First-principles data

When Sn migration by the vacancy mechanism in RhAl in Pm-3m (starting from Sn on Rh's site and a vacancy of Rh, whose lowest pair has Sn moved to Al's site, rich limits set by the pure elements or spontaneous vacancies, ignoring other compounds) is calculated with optB86b-vdW on r2SCAN geometries (remark: the same calculation in r2SCAN missed its lab check; may not be converged with the cell's size; an upper bound; diffusion in real samples may be far faster), the activation energy of diffusion with equilibrium vacancies (Rh-rich) is 4.60 eV and the activation energy of diffusion with equilibrium vacancies (Al-rich) is 2.87 eV. We ran HISS + transition-state theory with r2SCAN prefactors on H interstitial in amorphous In-Ge-O (In:Ge = 5:1) (averaged over samples) (remark: a learned potential made the glass; the activation energy is too high, to judge by measurements on In-Ga-Zn oxides) and found that its log10 of the defect's diffusivity in cm²/s (charge +1, at 100 °C) is -17.6, its log10 of the defect's diffusivity in cm²/s (charge +1, at 200 °C) is -14.2, its log10 of the defect's diffusivity in cm²/s (charge +1, at 300 °C) is -12.0 and its log10 of the defect's diffusivity in cm²/s (charge +1, at 400 °C) is -10.5.